{"formula": "Hf2CrMn3", "sg": "R-3m", "case": "-1.5% uniaxial strain along [1-100]", "xc": "PBEsol", "DOS within ~0.2 eV of E_F [states/eV per atom]": 1.000, "spin polarization near E_F [%]": 33.93, "maximum spin magnetic moment on a single atom [μ_B]": 0.890, "strain energy per atom [meV/atom]": 1.683, "uniaxial stress σ (positive in tension) [GPa]": -2.617}
{"formula": "HgAsP", "sg": "P3m1", "xc": "PBEsol", "remark": "doubtful", "c lattice constant [angstrom]": 7.146}
{"formula": "WCoCu", "sg": "Imm2", "case": "on the lattice of WCoPt", "xc": "PBEsol", "lowest zone-center optical phonon frequency (negative if imaginary) [cm^-1]": 112.9}
{"formula": "Rh2Ga2Sn", "sg": "No. 164", "xc": "PBEsol", "formation energy [eV atom⁻¹]": -0.47}
{"formula": "lead hexafluorozirconate", "sg": "No. 225", "xc": "PBEsol", "average electron effective mass [mₑ]": 1.13}
{"formula": "SrAl2P2", "sg": "R-3m", "case": "on the lattice of SrIn2P2", "xc": "PBEsol+D3(BJ)", "remark": "without LO-TO splitting", "highest-frequency Γ mode without LO–TO splitting [cm^-1]": 403}
{"formula": "LaZrCo2Si2", "sg": "No. 164", "case": "-3% biaxial strain parallel to (0001)", "xc": "HSE06", "lowest zone-center optical phonon frequency (negative if imaginary) [cm^-1]": 74.17}
{"formula": "LaNi2Al3", "sg": "No. 191", "xc": "LDA", "calculated energy gap [eV]": 0.00}
{"formula": "CsTlIn2I4", "sg": "No. 10", "xc": "MS2", "remark": "doubtful: it includes the strain energy of another functional's geometry", "formation energy [eV atom⁻¹]": -0.79}
{"formula": "AgScGeS4", "sg": "No. 82", "xc": "PBEsol", "remark": "without LO-TO splitting", "highest-frequency Γ mode without LO–TO splitting [cm^-1]": 372}
{"formula": "Sc2N", "sg": "No. 166", "xc": "r2SCAN+D3(BJ)", "a [angstrom]": 3.206, "c lattice constant [angstrom]": 31.97, "density [g/cm³]": 3.639, "average nearest-neighbor distance [angstrom]": 2.217}
{"formula": "Sn4GeSe5", "sg": "No. 79", "xc": "SevenNet-l3i5 (machine-learned potential)", "lowest zone-center optical phonon frequency (negative if imaginary) [cm^-1]": -38.02}
{"formula": "Sc3Ir2Cu", "sg": "No. 65", "xc": "MACE-MPA-0 (machine-learned potential)", "VRH shear modulus G [GPa]": 58.10, "aggregate Young's modulus Y (VRH) [GPa]": 152.8, "isotropic Poisson ratio (VRH)": 0.315, "isotropic aggregate V_P [km/s]": 4.751, "speed of sound (shear waves, polycrystal) [km/s]": 2.468, "Debye characteristic temperature from elastic data [K]": 320.4}
{"formula": "MnAu5", "sg": "No. 65", "xc": "r2SCAN", "remark": "without LO-TO splitting", "highest-frequency Γ mode without LO–TO splitting [cm^-1]": 164}
{"formula": "ZnGa2SnN4", "sg": "I-4", "xc": "PBEsol", "formation energy [eV atom⁻¹]": -0.31}
{"formula": "Cs2MoOI5", "sg": "No. 107", "xc": "HSE06", "remark": "not the ground state; without LO-TO splitting", "highest-frequency Γ mode without LO–TO splitting [cm^-1]": 1027}
{"formula": "KHI2", "sg": "No. 15", "xc": "r2SCAN", "average volume per atom [Å^3/atom]": 39.6}
{"formula": "Cu2InGaS4", "sg": "No. 82", "xc": "r2SCAN", "lowest zone-center optical phonon frequency (negative if imaginary) [cm^-1]": 75.90}
{"formula": "gadolinium scandate", "sg": "No. 62", "xc": "PBEsol", "distance from scandium to the furthest atom in its first coordination sphere [angstrom]": 2.107}
{"formula": "TaWSi2C4", "sg": "P3m1", "xc": "MACE-MPA-0 (machine-learned potential)", "remark": "without LO-TO splitting", "highest-frequency Γ mode without LO–TO splitting [cm^-1]": 720}
{"formula": "Ag2CaSiTe4", "sg": "I-42m", "xc": "HSE06", "calculated minimum vertical band gap [eV]": 2.052, "hole effective mass (harmonic mean over directions) [mₑ]": 0.444}
{"formula": "Sc2NbVO7", "sg": "No. 8", "xc": "PET-OMat-S (machine-learned potential)", "incompressibility [GPa]": 117}
{"formula": "GaAl2As2Sb", "sg": "I-4m2", "xc": "PET-OMat-S (machine-learned potential)", "lowest zone-center optical phonon frequency (negative if imaginary) [cm^-1]": 64.97, "average κ_L at 300 K [W/(m·K)]": 26.10, "in-plane (⊥ c) lattice thermal conductivity at 300 K [W/(m·K)]": 29.05, "mean κ_lat of the monoisotopic crystal at T = 300 K [W/(m·K)]": 26.48}
{"formula": "FrK3Br4", "sg": "Cmmm", "xc": "HISS+SOC", "Debye characteristic temperature from elastic data [K]": 139.4}
{"formula": "ScInNb2S8", "sg": "No. 3", "xc": "HSE06", "density [g/cm³]": 3.901, "average nearest-neighbor distance [angstrom]": 2.399, "a [angstrom]": 5.743, "b-axis lattice constant [angstrom]": 7.196, "c lattice constant [angstrom]": 6.203, "conventional unit cell angle β [degrees]": 91.06}
{"formula": "CaNiSn", "sg": "No. 129", "xc": "r2SCAN", "lowest zone-center optical phonon frequency (negative if imaginary) [cm^-1]": 29.78}
{"formula": "SrRuTeO6", "sg": "No. 149", "case": "under 5 GPa pressure", "xc": "HSE06", "a [angstrom]": 5.181, "c lattice constant [angstrom]": 5.200, "density [g/cm³]": 5.664, "average nearest-neighbor distance [angstrom]": 1.988, "minimum first-shell coordination distance d_min of Sr [angstrom]": 2.489, "distance from strontium to the furthest atom in its first coordination sphere [angstrom]": 2.489}
{"formula": "Cs4SiGeS6", "sg": "No. 8", "xc": "r2SCAN", "remark": "without LO-TO splitting", "highest-frequency Γ mode without LO–TO splitting [cm^-1]": 580}
{"formula": "VSi", "sg": "P213", "xc": "PBEsol", "resistivity ρ at 300 K [μΩ·cm]": 26.3}
{"formula": "AgAuSe2", "sg": "No. 12", "xc": "vdW-DF", "remark": "doubtful: it relaxed to a cell whose proportions differ from the given one's by over 8%", "DOS within ~0.2 eV of E_F [states/eV per atom]": 0.130}
{"formula": "GaAlNP", "sg": "Pmc21", "xc": "SCAN+rVV10", "average volume per atom [Å^3/atom]": 15.0}
{"formula": "Na3In2GaO6", "sg": "No. 162", "case": "-2% [0001] uniaxial strain", "xc": "GW (G₀W₀@r2SCAN)", "calculated energy gap [eV]": 4.25}